DFT results

CuAl2 (I4/mcm), free-standing 0.37 nm thick (101) film, 6 atomic layers, both faces Al-terminated and cut 0.34 Å above the next Cu layer, 300 K, current along [010] by RPBE on rescaled r2SCAN geometries (remark: not checked against measurements) -> relative conductivity σ/σ_bulk (constant-τ approximation, same τ for both) 0.616